Computed values

Formula, Symmetry, System, Functional, Remark, Result
AsBiCa2K2, "P4mm, no. 99", -, PBEsol, -, lowest optical phonon at the zone centre (negative if imaginary) 43.80 cm⁻¹
Pb6CdSe7, R-3m, -, MACE-MPA-0 (machine-learned potential), -, lowest optical phonon at the zone centre (negative if imaginary) 21.42 cm⁻¹
AlGaInP3, "P3m1, no. 156", -, PET-OMat-S (machine-learned potential), -, lowest optical phonon at the zone centre (negative if imaginary) 58.48 cm⁻¹
AsNiSi, "F-43m, no. 216", -, PBE, -, lowest optical phonon at the zone centre (negative if imaginary) 188.2 cm⁻¹
ordered Ge0.5Si0.5O2, "Cmmm, no. 65", strained +3% in shear between [001] and [010], PBE, -, lowest optical phonon at the zone centre (negative if imaginary) 184.4 cm⁻¹; mean electronic relative permittivity 3.945; long-wavelength refractive index (mean over directions) 1.986
stannous oxide (SnO), -, freestanding sheet, SevenNet-0 (machine-learned potential), -, lowest optical phonon at the zone centre (negative if imaginary) 96.76 cm⁻¹
Ga3P2Sb, "P3m1, no. 156", using the In3P2Sb cell parameters, PET-OMat-S (machine-learned potential), -, lowest optical phonon at the zone centre (negative if imaginary) 58.17 cm⁻¹
AsGaInN, "R3m, no. 160", -, PET-OMat-S (machine-learned potential), -, lowest optical phonon at the zone centre (negative if imaginary) 73.35 cm⁻¹
2H-SSeW, "P63mc, no. 186", strained +3% in shear between [1-100] and [11-20], PBE+D3(BJ), -, lowest optical phonon at the zone centre (negative if imaginary) 27.74 cm⁻¹; mean electronic relative permittivity 12.48; long-wavelength refractive index (mean over directions) 3.533
ordered Ge0.75Si0.25, "P-4m2, no. 115", (100) plane strained biaxially by -2%, GFN1-xTB (tight binding), -, lowest optical phonon at the zone centre (negative if imaginary) 63.22 cm⁻¹
SnSiO4, Pc, -, TPSS, -, lowest optical phonon at the zone centre (negative if imaginary) 49.44 cm⁻¹
FeBr3, R-3, +2.4% biaxial strain in the (0001) plane, rVV10, -, lowest optical phonon at the zone centre (negative if imaginary) 57.55 cm⁻¹
HfO6PbSr2, "I4/m, no. 87", -, MACE-MPA-0 (machine-learned potential), -, lowest optical phonon at the zone centre (negative if imaginary) -100.3 cm⁻¹
CCo2OSr, "Fmmm, no. 69", -, PET-OMat-S (machine-learned potential), doubtful: it relaxed to a cell whose proportions differ from the given one's by over 8%, lowest optical phonon at the zone centre (negative if imaginary) -106.1 cm⁻¹
pyrite-type iron ditelluride, -, -, MACE-MPA-0 (machine-learned potential), -, lowest optical phonon at the zone centre (negative if imaginary) 82.84 cm⁻¹
Al3Co, "Pm-3m, no. 221", uniaxially strained by -2.4% along [111], EAM (force field), -, lowest optical phonon at the zone centre (negative if imaginary) -31.09 cm⁻¹
Ge3SSe2, "P-3m1, no. 164", -, PBEsol, -, lowest optical phonon at the zone centre (negative if imaginary) -81.91 cm⁻¹
In4P2AsBi, R3m, -, SevenNet-l3i5 (machine-learned potential), -, lowest optical phonon at the zone centre (negative if imaginary) 26.23 cm⁻¹
silver chromium diselenide (AgCrSe2), "R3m, no. 160", -, PBE, -, lowest optical phonon at the zone centre (negative if imaginary) 40.90 cm⁻¹
Ge3Hf2O9Zr, "P4/mmm, no. 123", -, LDA, -, lowest optical phonon at the zone centre (negative if imaginary) -244.8 cm⁻¹
BiI6Sb, -, "freestanding sheet, biaxial in-plane strain ε = +1.6%", PBEsol, -, lowest optical phonon at the zone centre (negative if imaginary) 23.88 cm⁻¹
HfSe8Sn3, "Cmmm, no. 65", -, MACE-MPA-0 (machine-learned potential), -, lowest optical phonon at the zone centre (negative if imaginary) -58.20 cm⁻¹
F12PdPtRb4, "R-3m, no. 166", -, PET-MAD-S 1.6 (machine-learned potential), -, lowest optical phonon at the zone centre (negative if imaginary) 35.37 cm⁻¹
Fe3Co6InAl2, Immm, -, MACE-MPA-0 (machine-learned potential), -, lowest optical phonon at the zone centre (negative if imaginary) 99.14 cm⁻¹